Simulation summary

Within r²SCAN, Ge_Ta in a-TaN (averaged over the different sites) (remark: not checked against measurements; a learned potential made the glass; some hops don't start from their lowest state; some hops end in hardly any well; the glass settled further at some sites; some hops differ from the host atom's; sites were chosen for an easy hop of the host's atom) is found to have an activation energy of the vacancy hop relative to Ta's own (barrier difference less binding) of -1.16 eV.

A C atom (in C2H6Ga; bonded to 3 H and Ga; one of 2 alike) of reacted GaMe3 (split into C2H6Ga (on Si) and CH3 (on Si)) on Si(100)-(2×1), with one H on each dimer atom (coverage 0.85 per nm²) was studied in HSE06 ΔSCF on r²SCAN+rVV10 geometries (remark: its lab check passed, but had no case like this; other products may be lower), where its core-level C 1s binding energy (from the vacuum level of the adsorbate-free surface, calibrated to one measured line) equals 288.59 eV.

gaseous IrOI2 (name: diiodooxoiridium) was studied in ωB97M-V without VV10//ωB97X-D3(BJ), where its dipole moment equals 1.06 D.

Within PW6B95-D3(BJ)//ωB97X-D3(BJ), the gas-phase oxidative addition Co(CO)2(NO) + CH3OH → CoH(CH3O)(CO)2(NO) (remark: the same calculation in ωB97M-V missed its lab check on activation energies; spin-contaminated) is found to have an activation enthalpy at 298 K (from separated reactants, singlet path) of 140.8 kJ/mol.

Within r²SCAN+rVV10, (Gd, F)-codoped Pbcn Hf₀.₅Zr₀.₅O₂ with 3.12% of the cations replaced by Gd and 1.56% of the anions by F (0 GPa, Zr₁₆Hf₁₅GdO₆₃F quasirandom supercell, single configuration) is found to have an effective coordination number of O of 2.9, a mean bond length of O of 2.090 Å, an effective coordination number of F of 3.0 and a mean bond length of F of 2.207 Å.

An O atom (bonded to 4 In; 2.70 Å from the defect) at interstitial H (charge -1; as a hydroxyl; nearest metals In at 2.5 Å, Ga at 2.5 Å, In at 2.6 Å, In at 2.6 Å and In at 2.9 Å) in amorphous In-Ga-O with In:Ga = 2:1 was studied in LAK on r²SCAN geometries (remark: such values missed their lab check; a learned potential made the glass; it may ionize in a larger cell; metals trap two of the electrons, and in HSE06 such forms are almost never as stable as charge +1; includes a lasting rearrangement of the glass), where its quadrupole coupling C_Q of ¹⁷O equals -2.27 MHz.

Within r²SCAN with spin–orbit coupling, ZrCuSiAs [P4/nmm] (r2SCAN structure) is found to have a product ρλ of resistivity and mean free path (constant mean free path, along a) of 25.0 ×10⁻¹⁶ Ω m², a product ρλ of resistivity and mean free path (constant mean free path, along c) of 63.5 ×10⁻¹⁶ Ω m² and a product ρλ of resistivity and mean free path (constant mean free path, from the conductivity's mean over directions) of 31.4 ×10⁻¹⁶ Ω m².

the scandium nickel silicide ScNiSi₃ [Cmmm] (r2SCAN-relaxed structure, c < a < b) was studied in LAK + Boltzmann transport with a constant relaxation time (remark: the same calculation in r2SCAN missed its lab check on Hall coefficients for a constant mean free path; a component's sign depends on the scattering that is assumed; so anisotropic that a polycrystal's value can lie far from the mean), where its ordinary weak-field Hall coefficient at 295 K (negative if electron-like) (field along a) equals -0.898 ×10⁻¹⁰ m³/C, its ordinary weak-field Hall coefficient at 295 K (negative if electron-like) (field along b) equals 2.48 ×10⁻¹⁰ m³/C, its ordinary weak-field Hall coefficient at 295 K (negative if electron-like) (field along c) equals 0.504 ×10⁻¹⁰ m³/C and its ordinary weak-field Hall coefficient at 295 K (negative if electron-like) (averaged over directions) equals 0.695 ×10⁻¹⁰ m³/C.